Computed values

1. intermetallic Ir3Pd2Cu in P-3m1, under 3 GPa: r²SCAN+SOC calculated energy band gap 0.00 eV
2. GeSnSTe in P2/m: HSE calculated energy band gap 0.00 eV
3. VSn2PtSe8 in P3m1, -0.8% uniaxial strain along [0001]: HSEsol calculated energy band gap 0.00 eV
4. intermetallic Fe2RuNi2Cu in C2, uud spin arrangement: HSE calculated energy band gap 0.00 eV
5. VPt2S6 (vanadium platinum sulfide) in R-3, collinear AFM, moments changing sign from one (10-10) plane to the next: HSE (remark: doubtful: the cells may differ in a second way, such as a distortion that only some of them made, so their differences needn't come from the stated change) calculated energy band gap 0.73 eV
6. InGa2AlP4 (indium gallium aluminum phosphide) in P-42m: PBE0 calculated energy band gap 2.88 eV
7. intermetallic IrCo5Ag2 in Amm2, uniaxial [001] strain of +0.5%: r²SCAN calculated energy band gap 0.00 eV
8. C20H20F6O4PS12 in P-1, under 1.5 GPa: rVV10 calculated energy band gap 0.00 eV
9. Ca2H3Br in P-3m1, +1.6% uniaxial strain along [0001]: DSH calculated energy band gap 3.19 eV
10. C8H18N2Se4 in C2/m: HSE06+D3(BJ) calculated energy band gap 2.24 eV
11. intermetallic Ba4Ni in Fdd2: GAM calculated energy band gap 0.00 eV
12. Al8P5Bi3 in Amm2: HSE calculated energy band gap 0.73 eV
13. MgHg2S3 in Cc: DD-PBE0 calculated energy band gap 1.46 eV
14. Sb2As2Te3 in Pm, at 1.5 GPa: r²SCAN+rVV10 calculated energy band gap 0.00 eV
15. ordered Ba0.25Ca0.75O in Cmmm: HSE calculated energy band gap 4.33 eV
16. V2PdCu in P4/mmm, +4.5% shear strain between [001] and [110]: HSE calculated energy band gap 0.00 eV